First-principles data

We ran r2SCAN+rVV10 on the band of the symmetric C-H stretch of CH2 bonded to C and N (one mode per cell) at the reacting site after the step (O)2Hf(NEtMe)2* + H2O → (O)2Hf(NEtMe)(OH)* + HNEtMe (earlier: Hf(NEtMe)4 binds at O-H and loses NEtMe as HNEtMe, then the grafted group loses NEtMe as HNEtMe to another O-H) on amorphous SiO2 with 4.1 OH per nm² (1.5 nm² cell) (remark: such values missed their lab check in r2SCAN+rVV10; one small patch, and a learned potential made the glass; the product may have lower forms) and found that its harmonic wavenumber is 2974 cm^-1, its Morse estimate of the anharmonic vibrational wave number is 2842 cm^-1 and its ν̃_harm with H replaced by ²H is 2162 cm^-1.